* rhombohedral CuLaO3: r²SCANh r²SCANh bandgap Eg 1.47 eV, minimum direct gap minus fundamental gap from r2SCANh 0.51 eV
* γ-MnS in P63mc: r²SCANh r²SCANh bandgap Eg 3.59 eV, minimum direct gap minus fundamental gap from r2SCANh 0.04 eV